First-principles data

gaseous AlH(SiMe3)⁺ (singlet, cation of: hydrido(trimethylsilyl)aluminium) was studied in ωB97X-D3(BJ), where its Al-H distance (center to ligand) equals 1.573 Å, its Al-Si distance equals 2.489 Å and its H-Al-Si angle equals 180 degrees.
Within r²SCAN+rVV10 with HSE06 band edges, Ar at an interstitial site in molybdenite (molybdenum disulphide) [P63/mmc, no. 194] (remark: a lower state may be missing) is found to have an only stable charge of 0.00 e.